We ran DFT (LDA) on orthorhombic GeSiTi2 (Pmmm, No. 47) (remark: without LO-TO splitting) and found that its highest-frequency Γ mode without LO–TO splitting is 377 1/cm.
When 2H-GeSi is calculated with GFN1-xTB (tight binding), the longitudinal acoustic velocity (polycrystalline average) is 5.919 km/s, the vt (polycrystal) is 3.250 km/s and the Debye temperature from elastic constants is 378.4 K.
When Mg2Zn3O5 (R3m) is calculated with DFT (LDA), the formation enthalpy is -2.2 eV per atom.
When B2 MnPd (Pm-3m) is calculated with DFT (PBE), the formation enthalpy is -0.2 eV per atom.
When orthorhombic Ge4Si (Imma, No. 74) is calculated with Tersoff (force field), the V/N is 22 Å³ per atom.
When rhombohedral C5Ta4Zr (R-3m, No. 166) is calculated with DFT (PBE), the calculated band-gap energy is 0.0 eV.
When monoclinic O8SiSn3 (C2, No. 5) is calculated with DFT (PBEsol), the formation enthalpy is -1.8 eV per atom.
When Ca2SiO4 (P63mc) is calculated with DFT (PBEsol), the formation enthalpy is -2.9 eV per atom. Measurements on Ca2SiO4 (β, P21/c) find a formation enthalpy of -2308.5 kJ/mol (298 K).
We ran SevenNet-0 (machine-learned potential) on orthorhombic Ag2Cu7NiPt2 (Pmmm, No. 47) and found that its B0 is 145 GPa.
We ran DFT (PBEsol) on B1 sodium hydride and found that its directional harmonic mean hole mass ⟨1/mh*⟩⁻¹ is 1.409 m₀.
When hexagonal B2Cr3Ge (P63/mmc, No. 194) is calculated with DFT (PBE), the formation enthalpy is -0.1 eV per atom.
When monoclinic hafnium germanate (P21/c, No. 14) is calculated with DFT (PBEsol), the electron effective mass m* is 0.41 m₀.
We ran MACE-MPA-0 (machine-learned potential) on Mg6CdZnO8 (Cmmm) and found that its formation enthalpy is -2.4 eV per atom.
When ZrTi2TaVN5 (Imm2) is calculated with DFT (r2SCAN), the net magnetization is 0.2 Bohr magnetons per atom.
We ran DFT (PBEsol) on tetragonal AsNaZn (P4/nmm, No. 129) (on the lattice of NaZnSb) and found that its softest optical mode frequency at q = 0 (negative if unstable) is 50.50 1/cm.
We ran DFT (r2SCAN) on TiWN2 (P-6) and found that its DOS within ~0.4 eV of EF is 0.148 states/eV per atom.